Crystal  Space group  System  Theory  Result
hexagonal BN  -  V_B–N_B complex, at the measured lattice, charge -2, spin 1/2, about C1 symmetry, nucleus: B with 3 N at 1.43 to 1.48 Å, 2.39 Å from the atom with the most spin  r²SCAN on HSE06 geometries  CQ(¹¹B) 3.15 MHz; N↑ − N↓ in the atom's Voronoi cell 0.088 electrons
HfO4Si  I41/amd, tetragonal  H_i–B_Si complex, charge +1, spin 1/2, about C1 symmetry, nucleus: B with 4 O at 1.41 to 1.58 Å, part of the defect, 1.55 Å from the atom with the most spin  HSE  CQ(¹¹B) -1.42 MHz; electric field gradient asymmetry parameter 0.82; N↑ − N↓ in the atom's Voronoi cell -0.014 electrons; integrated s spin density inside the atomic PAW sphere -0.004 electrons; integrated p spin density inside the atomic PAW sphere -0.014 electrons
MgO  -  Sc_Mg–B_Mg complex, charge +1, spin 1/2, about Cs symmetry, nucleus: B with 3 O at 1.53 to 1.54 Å and 3 Mg at 2.53 Å, part of the defect and with the most spin  r²SCAN on HSE06 geometries  CQ(¹¹B) -1.51 MHz; N↑ − N↓ in the atom's Voronoi cell 0.658 electrons
wurtzite GaN  P63mc  B on Ga's site next to Mg on Ga's site, charge 0, spin 1/2, about C1 symmetry, nucleus: B with 3 N at 1.48 to 1.55 Å, part of the defect, 2.79 Å from the atom with the most spin  r²SCAN on HSE06 geometries  CQ(¹¹B) 3.59 MHz; N↑ − N↓ in the atom's Voronoi cell -0.003 electrons